First-principles data

At the r2SCAN+rVV10 level, the band of the Mo-O stretch of O bonded to Mo (one mode per cell) at the reacting site before the step O-MoOCl3* + NH3 → O-MoOCl2(NH2)* + HCl (earlier: MoOCl4 binds at O-H and loses Cl as HCl) on hydroxylated α-cristobalite SiO2(101) (single silanols, 4.9 OH/nm²) (computational cell 1.6 nm² in area) (remark: not checked against measurements) shows an infrared intensity (per cell, field normal to the surface) of 11 km/mol.